Q: What does r2SCAN+rVV10 give for VI2 (space group R-3m)?
A: The heat of formation is -0.85 eV per atom.
As measured, VI2 (α, trigonal) has a formation enthalpy of -256 kJ/mol.